Calculated properties

| Compound | Case | Theory | Remark | IR intensity per cell from the dynamic dipole normal to the surface [km/mol] |
|---|---|---|---|---|
| α-cristobalite SiO2(101) with 4.9 single silanols per nm² | band of the C-H stretch of CH3 bonded to N (mixed with the symmetric C-H stretch of CH3 bonded to N; the lower in wavenumber of 2 such; one mode per cell) at the reacting site after the step Zr-O-H* + Hf(NMe2)4 → Zr-O-Hf(NMe2)3* + HNMe2 (earlier: ZrCl4 binds at O-H and loses Cl as HCl, then H2O replaces the grafted group's Cl with OH, releasing HCl (three times)), 1.6 nm² cell | r2SCAN+rVV10 | not checked against measurements; the product may have lower forms | 0.2 |